First-principles data

According to HSEsol, AlCdSiN3 in P21 ((100) biaxial strain, ε = -1.5%) has a cell volume per atom of 10.9 Å^3/atom.